Computed values

Calculations on a Zn atom (bonded to 4 O; 3.24 Å from the defect) at an O vacancy holding two H (charge 0; as two H on metals; the missing O was bonded to 2 In, 1 Ga and 1 Zn; nearest metals In at 2.0 Å, Ga at 2.3 Å, In at 2.5 Å, Zn at 2.5 Å and Zn at 3.4 Å) in amorphous InGaZnO4 of low density (4.75 g/cm³) with r²SCAN (remark: such values missed their lab check; a learned potential made the glass) yield a zinc-67 quadrupolar coupling C_Q of -18.6 MHz and a quadrupole asymmetry parameter η of 0.89.